r2SCAN with half a core hole run on InGaZnO4 (amorphous), O atom (neighbours Ga at 1.85 Å (which has 4 O), In at 2.12 Å (5 O), In at 2.15 Å (5 O); 3.6 Å from the defect) at an O vacancy (charge 0; the missing O was bonded to 3 In and 1 Ga; nearest metals Ga at 1.4 Å, In at 1.9 Å, In at 2.2 Å, In at 2.6 Å and Ga at 3.4 Å) (remark: such values missed their lab check; a learned potential made the glass) finished: chemical shift of the O K absorption edge onset vs. the same atom with the defect absent = -0.10 eV, O K-edge absorption centroid shift relative to the same atom without the defect = 0.37 eV